Simulation summary

r²SCAN+U+rVV10 and HSE06 gives Rb3W2Cl9 (P63/mmc) a highest polar LO phonon frequency of 329 1/cm.
r2SCAN gives CaSi2B2O8 (Pnma) a highest polar LO phonon frequency of 1214 1/cm.